DFT results

Q: What does B2GP-PLYP-D3(BJ)//ωB97X-D3(BJ) give for the ion-pair process e⁻ + SiH2(CO) → [SiH2]⁻ + [CO]⁺ + e⁻ (gas phase) (remark: not checked against measurements)?
A: The thermochemical reaction threshold ΔE(0 K) is 14.04 eV.

Task: estimate the PBE0-D3(BJ)//ωB97X-D3(BJ) result for the appearance of Cl⁺ from gaseous SbClBr under electron impact (co-products: SbBr + 2 e⁻) (remark: not checked against measurements).
Answer: thermochemical reaction threshold ΔE(0 K) 16.19 eV

Task: estimate the r2SCAN-D4//ωB97X-D3(BJ) result for the appearance of O⁺ from gaseous NO2 under electron impact (co-products: NO + 2 e⁻) (remark: not checked against measurements).
Answer: thermochemical reaction threshold ΔE(0 K) 17.30 eV

Task: estimate the CCSD(T)//ωB97X-D3(BJ) result for the gas-phase dissociative electron attachment e⁻ + InMeCl → InMe + Cl⁻ (remark: not checked against measurements).
Answer: thermochemical reaction threshold ΔE(0 K) -0.85 eV

Q: What does B2GP-PLYP-D3(BJ)//ωB97X-D3(BJ) give for the gas-phase dissociative ionization e⁻ + WOCl4(NCMe) → WOCl4⁺ + MeCN + 2 e⁻ (NCMe: acetonitrile) (remark: not checked against measurements)?
A: The thermochemical reaction threshold ΔE(0 K) is 11.10 eV.

Q: What does r2SCAN-D4//ωB97X-D3(BJ) give for the gas-phase DEA reaction AsCl2Br + e⁻ → AsClBr + Cl⁻ (remark: not checked against measurements)?
A: The thermochemical reaction threshold ΔE(0 K) is -0.43 eV.

Task: estimate the ωB97M-V//ωB97X-D3(BJ) result for the gas-phase ion-pair dissociation e⁻ + SeH(CF3) → Se(CF3)⁺ + H⁻ + e⁻ (remark: not checked against measurements).
Answer: thermochemical reaction threshold ΔE(0 K) 12.45 eV

Task: estimate the ωB97M-V//ωB97X-D3(BJ) result for the gas-phase dissociative ionization e⁻ + YMeCl2 → YMeCl⁺ + Cl + 2 e⁻ (remark: not checked against measurements).
Answer: thermochemical reaction threshold ΔE(0 K) 11.52 eV

Q: What does ωB97M-V//ωB97X-D3(BJ) give for the gas-phase DEA reaction CF3CH2I + e⁻ → CF3CHI + H⁻ (parent molecule: 1,1,1-trifluoro-2-iodoethane) (remark: not checked against measurements)?
A: The thermochemical reaction threshold ΔE(0 K) is 3.50 eV.

Task: estimate the PBE0-D3(BJ)//ωB97X-D3(BJ) result for the gas-phase dissociative electron attachment e⁻ + InMeF(dmp) → InMeF⁻ + dmp (dmp: 3-dimethylaminopropyl) (remark: not checked against measurements).
Answer: thermochemical reaction threshold ΔE(0 K) 1.37 eV

Task: estimate the ωB97M-V//ωB97X-D3(BJ) result for the gas-phase dissociative ionization e⁻ + GeO(OH)2 → Ge(OH)2⁺ + O + 2 e⁻ (remark: not checked against measurements).
Answer: thermochemical reaction threshold ΔE(0 K) 13.04 eV

Q: What does r2SCAN-D4//ωB97X-D3(BJ) give for the gas-phase dissociative electron attachment e⁻ + InHMeCl → InHCl⁻ + CH3 (remark: not checked against measurements)?
A: The thermochemical reaction threshold ΔE(0 K) is 0.33 eV.